* pristine Ir(111), reaction C4H9S* → C4H8 + SH* at a full inhibitor layer of butanethiol (bound by BuSH → C4H9S* + ½ H2; 5.7 per nm²), slab cell with a surface area of 1.59 nm²: r2SCAN+rVV10 length of the new H-S bond in the product 1.36 Å
* bare C54-TiSi2(001), reaction C4H9S* → C4H8 + SH* at a full inhibitor layer of butanethiol (bound by BuSH → C4H9S* + H*; 5.1 per nm²), 1.57 nm² cell: r2SCAN+rVV10 (remark: the slab has a lower form) length of the new H-S bond in the product 1.36 Å